Calculated properties

* TaN in #189, vacancy-mediated scandium diffusion, substituting for Ta, as a complex with a vacant Ta site: r2SCAN (remark: not checked against measurements; activation energies built on it missed their lab check) migration energy in the (001) plane 3.85 eV, E_m (3D), upper bound 4.06 eV, highest saddle-point energy for solute jumps, relative to the most stable solute–vacancy pair 2.53 eV
* short-circuited VN(111)/wz-Ga0.67Sc0.33N(0001)/VN(111) heterostructure with each electrode terminated by its N plane, film thickness 8 cation planes, less abundant cation ordered in zigzag chains, rock-salt-structured VN strained in-plane to match the film, atomically sharp interfaces, single-domain state: r2SCAN+rVV10 (remark: the same calculation in HSE06 missed its lab check; an electrode reconstructed) n-type SBH (polarization away from the interface) 2.62 eV, electron barrier height for polarization directed toward the interface 2.26 eV, hole injection barrier at the electrode from which the polarization points away 0.83 eV, Φ_p (P pointing toward the interface) 1.19 eV
* gaseous WCl5(py), name: pentachloro(pyridine)tungsten: ωB97X-D3(BJ) highest Hirshfeld atomic spin density on any Cl atom 0.08, Hirshfeld spin population of the py ligand 0.02
* Ti-O bond-breaking step in the wet etch of Ti(OSiH3)2(OH)-OSiH3 (cluster model of Ti silicate) by aqueous H2O2 (O-O bond retained), 3 extra explicit H2O, [etchant] = 1 M, incoming ligand coordinates to the metal first: ωB97M-V/SMD//B3LYP-D4 (remark: this method missed its lab check; the metal has fewer neighbors than in many solids, so may react far more easily than its film; the metal may hold too few waters; ωB97M-V's barriers on metals are below measured ones; forms with a further bridge, which can be much lower, were left out) Gibbs free energy of activation ΔG‡ at 25 °C for the greatest climb from the reactants or any previously reached minimum 44.8 kJ mol⁻¹, log10 of the pseudo-first-order Eyring rate constant per bond in s⁻¹ at 25 °C and 1 mol/L etchant 4.9
* H2_ad → 2 H_ad on Mo(110) with a preadsorbed F layer of 10.7 atoms nm⁻², 1.12 nm² surface supercell: RPBE//rev-vdW-DF2 (remark: the layer has a lower arrangement that the search missed; any barrier to entering the layer is left out) transition-state energy relative to the gas-phase reactant 0.24 eV
* wurtzite GaN, S(N)–V(Ga) center, charge -1, spin 1/2, about C1 symmetry, nucleus: Ga with 3 N at 1.92 to 1.94 Å and 1 S at 2.27 Å, 5.27 Å from the atom with the most spin: PBEsol on HSE06 geometries nuclear quadrupole coupling constant (NQCC) of gallium-69 21.5 MHz, net unpaired spin inside the atomic Voronoi polyhedron 0.005 electrons
* α-quartz SiO2 in P3221, Ge on Si's site next to interstitial Li, charge 0, spin 1/2, about C1 symmetry, nucleus: O with 1 Si at 1.60 Å and 1 Ge at 1.81 Å, 1.81 Å from the atom with the most spin: HSE06 (remark: this charge is never the stable one) p contribution to the site's PAW-sphere spin magnetisation 0.131 electrons
* bare monoclinic ZrO2(-111), band of the skeletal bend at N bonded to two C and two Zr (mixed with the antisymmetric Zr-N stretch of N bonded to two C and two Zr; skeletal bend at Zr bonded to N and six O; the lower in wavenumber of 2 such; one mode per cell) at the reacting site after the step SiMe3(NMe2) → SiMe3* + NMe2*, 1.3 nm² cell: r2SCAN+rVV10 (remark: not checked against measurements; the product may have lower forms; less sure, as it couples to atoms that were held) integrated IR absorption intensity per cell, polarised along the surface normal 9.5 km/mol
* Cu2Al3 in #164, freestanding 0.61-nm-thick (11-20)-oriented thin film, 3-monolayer film, J ∥ [0001], 300 K: RPBE on rescaled r2SCAN geometries (remark: not checked against measurements) ballistic electrical conductance per unit transverse length 4.24 G₀/nm, ballistic conductance per unit cross-sectional area 0.524 ×10¹⁵ S/m², ballistic conductance per unit area normalised by its bulk value 0.855, electrical conductivity normalized to the bulk value for the same constant relaxation time 0.728
* a-Al2O3-coated a-In3GaZn2O8, O atom (bonded to 1 H at 0.98 Å, 2 In at 2.11 to 2.26 Å and 1 Zn at 2.18 Å; bonded to the added H; 6.2 Å into the amorphous In3GaZn2O8 from the interface) at an O vacancy with added 2 H (charge +4; 6.8 Å into the amorphous In3GaZn2O8 from the interface) in a stack: PBEsol ΔSCF on HSE06 geometries (remark: atoms' shifts narrowly missed their lab check; one small model of the interface; includes a wider rearrangement of the stack; an unsure alignment; the passivant doesn't stay bonded at the defect; the defect has rebonded away from its first site) O 1s core-level shift relative to the same atom in the defect-free structure 2.24 eV, O 1s core-level shift in the initial-state approximation, with respect to the same atom in the absence of the defect 1.70 eV, screening part of the defect-induced O 1s core-level shift (same atom, with vs. without the defect) 0.54 eV
* clean wurtzite ZnO(10-10), N atom (in H3N2; bonded to H and N, and to Zn of the surface) of the adsorbed product of the step N2H4 → NHNH2* + H* (N2H4 dissociates at a bond to H), 0.75 nm⁻² coverage: HSE06 ΔSCF on r2SCAN+rVV10 geometries (remark: not checked against measurements; the product may have lower forms) N 1s core-electron binding energy shift (ΔCEBE) relative to N bound to 2 H and N in an isolated N2H4 molecule -2.60 eV
* reaction SiHCl3* → SiHCl2* + Cl* on Co/Si-terminated CoSi(100) precovered with 1.9 (EtCp) per nm², 1.56 nm² surface supercell: RPBE//rev-vdW-DF2 (remark: any barrier to entering the layer is left out; DFT didn't follow the whole path) transition-state energy relative to the gas-phase reactant 0.78 eV
* hydroxylated (0001) surface of hexagonal La2O3 with 10.0 OH groups per nm², N atom (in C4H13N2OTi; bonded to 2 C and Ti; one of 2 alike) of the adsorbed product of the step O-Ti(NMe2)3* + H2O → O-Ti(NMe2)2(OH)* + HNMe2 (earlier: Ti(NMe2)4 binds at O-H and loses NMe2 as HNMe2), 0.83 nm⁻² coverage: r2SCAN on r2SCAN+rVV10 geometries (remark: one of several forms of this termination; the surface is metastable, as it has a lower form; the product may have lower forms) Bader effective charge of nitrogen in the ground state -1.23 e
* reaction Al(N(CH3)2)Cl2* → Al(N(CH3)2)Cl* + Cl* on Al/Cu-terminated η2-CuAl(001) (axes b < c < a): r2SCAN+rVV10//rev-vdW-DF2 (remark: the same calculation in rev-vdW-DF2 missed its lab check) E_a from the adsorbed reactant 0.61 eV, transition-state energy relative to the gas-phase reactant -2.27 eV
* α-Al2O3, Li(Al) defect, charge -1, spin 1/2, about C1 symmetry, nucleus: O with 4 Al at 1.87 to 2.01 Å, 2.49 Å from the atom with the most spin: HSE06 isotropic part of the ¹⁷O hyperfine tensor -17.0 MHz, anisotropic ¹⁷O hyperfine coupling constant b (A∥ = a + 2b) -19.8 MHz, ¹⁷O quadrupolar coupling constant C_Q -1.04 MHz, nuclear quadrupole coupling asymmetry η 0.80, net unpaired spin inside the atomic Voronoi polyhedron 0.111 electrons, N_s↑ − N_s↓ in the atom's PAW sphere 0.003 electrons
* amorphous InGaZnO4 with 6.9 OH/nm², band of the twist of SiH2 bonded to N and O (mixed with the C-C stretch of CH3 bonded to C; one mode per cell) at the reacting site before the step O-SiH2(NHtBu)* + H2O → O-SiH2(OH)* + tBuNH2 (earlier: SiH2(NHtBu)2 binds at O-H and loses NHtBu as tBuNH2), 1.2 nm² supercell: PBEsol (remark: such values missed their lab check in r2SCAN+rVV10; one small patch, and a learned potential made the glass) harmonic normal-mode frequency 781 cm-1
* amorphous oxide with a metal composition of In:Ga:Zn = 2:1:2, Zn atom (bonded to 4 O at 1.91 to 2.06 Å), defect-free, melt-quenched sample 7: HSE06 on r2SCAN geometries (remark: such values missed their lab check; a learned potential made the glass) ⁶⁷Zn NMR quadrupolar coupling parameter C_Q 17.3 MHz
* single V atom on free-standing monolayer 1H-MoTe2 with a single Mo vacancy, adsorbed state, 62-atom supercell of the sheet: r2SCAN+rVV10 highest occupied eigenvalue aligned to the electrostatic vacuum potential on the atom's side -4.52 eV, ε_LUMO relative to E_vac on the atom's side -4.13 eV
* SiH3F(ads) → SiH3(ads) + F(ads) on HfSi(210) (Si termination, b < c < a setting): RPBE//rev-vdW-DF2 E_a from the adsorbed reactant 0.65 eV, transition-state energy relative to the gas-phase reactant -0.12 eV
* 3C-SiC in #216, Al(Si)–B(Si) center, most stable configuration of each charge state: HSE06 (remark: the pair may not be bound; not checked against measurements) trace of the relaxation volume tensor for q = -2, E_F at the VBM -2.1 Å^3, relaxation volume at charge -2, Fermi level at the bottom of the conduction band -1.3 Å^3, lower bound over defect orientations of the formation energy change per unit tensile biaxial strain in the (001) plane, charge -2, Fermi level at VBM 34 meV/%, max. slope of formation energy vs. (001) biaxial tensile strain across orientational variants of the defect, q = -2, E_F = VBM 43 meV/%, rate of change of the formation energy with uniaxial-stress tensile strain along [110], q = -2, Fermi energy at the valence band edge, lowest value over orientations 16 meV/%, maximum strain derivative of the defect formation energy over orientations, uniaxial tension along [110], charge state -2, Fermi level at the VBM 25 meV/%
* a 6-layer stack of BN in Ab Bc Ab Bc Ca Bc stacking, sites lettered from the bottom, anions in capitals: optB86b-vdW (remark: not checked against measurements) calculated bandgap 4.14 eV
* amorphous gallium zinc oxide with an atomic Ga:Zn ratio of 1:2, O atom (bonded to 1 Ga and 3 Zn at 1.88 to 2.04 Å), defect-free, melt-quenched sample 4: r2SCAN (remark: such values missed their lab check; a learned potential made the glass) oxygen-17 quadrupolar coupling C_Q -3.44 MHz, asymmetry parameter of the nuclear quadrupole interaction 0.30
* dicobalt hexacarbonyl tert-butylacetylene adsorbed on hydroxylated rutile SnO2(110), with 4.7 terminal OH and 4.7 bridging OH per nm², 0.78 intact molecules per nm²: ωB97M-V//r2SCAN+rVV10 (remark: not checked against measurements; depends on the slab's thickness) adsorption energy (negative if bound) -0.99 eV
* amorphous oxide with a metal composition of In:Ga:Zn = 2:3:1, O atom (neighbours Ga at 1.84 Å (which has 4 O), Ga at 1.91 Å (5 O), In at 2.22 Å (5 O); 2.49 Å from the defect) at an O vacancy (charge 0; the missing O was bonded to 1 In and 2 Ga; nearest metals Ga at 1.5 Å, In at 1.9 Å, Ga at 2.4 Å, Ga at 3.3 Å and Ga at 3.7 Å): r2SCAN ΔSCF (remark: not checked against measurements; a learned potential made the glass) oxygen 1s core-level binding energy minus its mean value in the film without defects -0.23 eV
* a-Al2O3-coated a-InGaZnO4, Zn atom (bonded to 3 O at 1.91 to 2.11 Å and 1 S at 2.27 Å; bonded to the added S; 1.7 Å into the amorphous InGaZnO4 from the interface) at an O vacancy with added S (charge 0; 2.6 Å into the amorphous InGaZnO4 from the interface) in a stack: r2SCAN ΔSCF on HSE06 geometries (remark: atoms' shifts narrowly missed their lab check; one small model of the interface) Zn 2p chemical shift from the average binding energy in the bulk-like region of the amorphous InGaZnO4 in the absence of the defect 0.36 eV
* adsorbate-free monoclinic HfO2(-111), band of the antisymmetric C-H stretch of CH3 bonded to Si (5 modes per cell) at the reacting site after the step SiMe3Cl → SiMe3* + Cl*, 1.3 nm² supercell: PBEsol (remark: not checked against measurements; the product may have lower forms; rough, from few k-points) in-plane infrared intensity I_x + I_y per cell 23 km/mol
* bare Si(111), with adatoms and rest atoms (2×2), etch step CHF3(g) → CF2 (on 2 Si) + F (on 1 Si) + H (on 1 Si), with the surface's Si-Si parted (CHF3 breaking its C-F bond), 1.54 nm² cell: rev-vdW-DF2//r2SCAN+rVV10 (remark: not checked against measurements) forward activation barrier starting from the adsorbed reactant 0.95 eV, transition-state energy relative to the separated reactants 0.70 eV, barrier height for the reverse reaction 3.38 eV, max_(i<j) (E_j − E_i) along the reaction path 0.95 eV
* aqueous cleavage of the Si-O bond of SiF3-OSO2OH (a cluster model of SiO2 in sulfuric acid) by water (helped by H3PO4), associative pathway, 3 additional explicit waters, etchant concentration 1 mol/L: r2SCAN-D4/SMD//B3LYP-D4 (remark: this method missed its lab check; the change with temperature is unreliable; a lower path may exist) log10 of the pseudo-first-order Eyring rate constant per bond in s⁻¹ at 80 °C and 1 mol/L etchant 8.4
* single nitrogen vacancy near the interface of fully strained Al0.5Ga0.5N on (0001)-oriented GaN, 1.5 Å into Al0.5Ga0.5N off interface 2, where GaN presents its N face (000-1) to Al0.5Ga0.5N, 2×Al + 2×Ga coordination: r2SCAN (remark: one site in one model; one charge is only metastable; the same calculation in HSE06 missed its lab check) (+3/+2) charge transition level above the VBM of GaN -0.12 eV, (+3/+1) charge transition level above the VBM of GaN -0.13 eV, (+2/+1) charge transition level above the VBM of GaN -0.14 eV, (+1/0) charge transition level above the VBM of GaN 2.53 eV, (0/-1) charge transition level above the VBM of GaN 2.89 eV
* amorphous Ga2O3, Ga atom (neighbours O at 1.79, 1.83, 1.86 and 1.94 Å; nearest metal Ga at 2.89 Å; 1.94 Å from the defect) at an O vacancy (charge +2; the missing O was bonded to 3 Ga; nearest metals Ga at 1.9 Å, Ga at 2.1 Å, Ga at 2.4 Å, Ga at 3.5 Å and Ga at 3.5 Å): LAK ΔSCF on r2SCAN geometries (remark: not checked against measurements; a learned potential made the glass; without the cell's charged background, about 0.2 eV higher per unit of positive charge) gallium 2p core-level binding energy minus its mean value in the film without defects -0.02 eV
* sinoite (Si2N2O), Al(Si)–Al(Si) center, q = +1, S = 3/2, approximately C1 symmetry: r2SCAN on HSE06 geometries total spin-up minus spin-down population of the Al atoms -0.01 electrons, total spin-up minus spin-down population of the N atoms 2.76 electrons, total spin-up minus spin-down population of the O atoms 0.29 electrons, total spin-up minus spin-down population of the Si atoms -0.03 electrons
* bare Ta(110) surface, surface Ta atom (bonded to 10 Ta, and to 2 C of the adsorbate; 0.1 Å above the adsorbate-free surface's top heavy atom; one of 3 alike) beside the adsorbed product of the step RuCp2 → Ru(C5H5)* + C5H5*, 0.81 nm⁻² coverage: RPBE ΔSCF on r2SCAN+rVV10 geometries (remark: its lab check passed, but had no case like this; the product may have lower forms) Ta 4f7/2 core-level binding energy (CLBE, Fermi-level reference, aligned to one measured peak) 22.18 eV, tantalum 4f7/2 core-electron binding energy shift (ΔCEBE) from the same level in the substrate 0.61 eV